[r2SCAN+rVV10 with independent particles and HSE06's gap, at long wavelengths] BaAg₂GeSe₄ in No. 23: independent-particle birefringence Δn in the long-wavelength limit = 0.188, static refractive index in the independent-particle approximation = 2.64
[r2SCAN+rVV10 with independent particles and HSE06's gap, at long wavelengths] InBr₃ in No. 12: independent-particle birefringence Δn in the long-wavelength limit = 0.025, static refractive index in the independent-particle approximation = 2.00
[r2SCAN with independent particles and r2SCAN's gap, at long wavelengths] Na₅As₂H in No. 99: independent-particle birefringence Δn in the long-wavelength limit = 0.135, static refractive index in the independent-particle approximation = 2.54